Within r²SCAN+rVV10, SnNi5S2 (I4/mmm) is found to have a density of states within about 0.2 eV of the Fermi energy of 0.651 states/eV per atom.